DFT results

crystal	space group	method	remark	result
MgZn4Te5	I-4m2	PBEsol+U	-	harmonic mean of the directional hole effective masses 0.262 m0
InAl2P2Sb	No. 119	r²SCAN	-	harmonic mean of the directional hole effective masses 0.243 m0
Sn3PtS3Se5	No. 156	r²SCAN	-	harmonic mean of the directional hole effective masses 1.169 m0
SnHg2MgTe4	No. 82	GGA-PBEsol	-	harmonic mean of the directional hole effective masses 0.764 m0
ordered Cs0.2Na0.8H	No. 12	GGA-PBEsol	-	harmonic mean of the directional hole effective masses 1.262 m0; Voigt–Reuss–Hill shear modulus 12.16 GPa; Young's modulus (Voigt–Reuss–Hill average) 28.70 GPa; highest phonon frequency at q = 0 for the cell used in the calculation 953.5 1/cm; Poisson's ratio νH in the Hill approximation 0.180; longitudinal wave speed cL in a polycrystal 3.828 km s⁻¹
Sc3In3BN7	R3m	r²SCAN	doubtful	harmonic mean of the directional hole effective masses 1.557 m0
Ba4Sr2Te5S	No. 8	DFT-LDA	-	harmonic mean of the directional hole effective masses 0.370 m0
langasite-type Ca3Al3Si2TaO14	-	r²SCAN	doubtful	harmonic mean of the directional hole effective masses 3.032 m0
CsLiSe	P-6m2	TASK	doubtful	harmonic mean of the directional hole effective masses 1.363 m0
Ba2YAgO4	No. 123	r²SCAN	-	harmonic mean of the directional hole effective masses 0.876 m0
NaZnP	No. 187	MS1	-	harmonic mean of the directional hole effective masses 0.268 m0
SnSi2Ge2O9	No. 5	HISS	doubtful	harmonic mean of the directional hole effective masses 3.235 m0